First-principles data

reaction 3 Mo((CH3)3CN)2(N(CH3)2)2(g) + SiH3CH3(g) → Mo3Si(s) + 6 CH3C(CH2)CH3(g) + 6 CH3NCH2(g) + HCN(g) + 17/2 H2(g) + 5/2 N2(g) by ωB97M-V with measured sublimation enthalpies and rev-vdW-DF2's formation energy of the solid (remark: this method missed its lab check) => ΔH(298 K) of reaction 5.63 eV
reaction Rh(EtCp)(chd)(g) + 9/2 CH3CH(CH3)OH(g) → Rh(s) + 9/2 CH3C(CH3)O(g) + 13/2 C2H4(g), chd: 1,3-cyclohexadiene by ωB97M(2) with measured sublimation enthalpies (remark: the same calculation in ωB97M-V missed its lab check) => ΔH(298 K) of reaction 4.78 eV